Computed values

DFT (r2SCAN) run on Ni2O(PO4) (I41/amd), (112) surface finished: specific surface energy = 1.2 J/m^2
r2SCAN+rVV10 run on AgInTe2 (I-42d), (110) surface plane finished: specific surface energy = 0.4 J/m^2